When PtNi₃Al₄ [Cmmm] is calculated with MACE-MPA-0 (machine-learned potential), the lowest ω_opt(Γ) (< 0 if imaginary) is 92.45 cm^-1.

When NaLi₃Nb₄O₁₂ [C2] is calculated with DFT-PBEsol (remark: doubtful), the mh* (harmonic average over directions) is 3.104 m_e.

We ran PET-OMAD-S+D3(BJ) (machine-learned potential) on a neutral vacant Se site in cubic CdSe [F-43m] (supercell size: 32 atoms, chemical potential limit: Se-rich) and found that its energy of formation is 2.7 eV.

When a (010)-oriented SrSiN₂ surface [P2₁/c] (7.3 Å slab) is calculated with DFT-PBE (remark: doubtful: it includes the strain energy of another functional's geometry), the surface energy σ is 1.5 J m⁻².

We ran PW91 on the (001) surface of RuCo [P2/m] (12.7 Å film) and found that its computed band-gap energy is 0.0 eV.

We ran DFT-PBEsol on a B atom occupying a Si lattice site (site 1 of 2) in ordered Ge₀.₅Si₂.₅N₄ [I-4] (1/10 substitution) and found that its net spin magnetisation per cell is 0.999 μ_B and its largest on-site spin moment is 0.084 μ_B.

When a (110)-oriented ordered Ga₀.₅Al₀.₅N surface [P4/mmm] (18.6 Å slab) is calculated with DFT-PBEsol, the E_vac − E_CBM is 3.6 eV.

When an Ag atom occupying a Mg lattice site (site 2 of 2) in ordered Mg₀.₆Zn₀.₄S [I4/mmm] (6.67% Ag substitution) is calculated with PBE+D3(BJ)-ATM, the computed largest spacing between adjacent energy levels near the Fermi level is 0.689 eV and the computed E_gap (HOMO-LUMO) is 0.000 eV.